Calculated properties

- HfZrO4 (Pc), Vac_Zr, polar orthorhombic phase, Hf and Zr in alternate (001) planes, charge -3, spin 1/2, about C1 symmetry, nucleus: Zr with 7 O at 2.01 to 2.28 Å, 2.13 Å from the atom with the most spin: PBEsol on HSE06 geometries (remark: this charge is never the stable one; the isotropic part lacks core polarization) ⁹¹Zr anisotropic hyperfine coupling constant b (A∥ = a + 2b) -1.59 MHz
- baddeleyite (ZrO2), Ti_Zr, charge -2, spin 1, about C1 symmetry, nucleus: Zr with 7 O at 1.98 to 2.32 Å, 3.93 Å from the atom with the most spin: DFT-HSE06 (remark: hardly checked against measurements for such a metal; the isotropic part lacks core polarization) ⁹¹Zr anisotropic hyperfine coupling constant b (A∥ = a + 2b) 0.37 MHz